When Fe4 Ga1 Ge1 Ir2 (P-4m2) is calculated with r2SCAN, the calculated bandgap energy is 0.00 eV.

We ran PET-OMat-S (machine-learned potential) on Fe1 Mo2 Te4 (P-1) and found that its formation enthalpy is -0.24 eV/atom.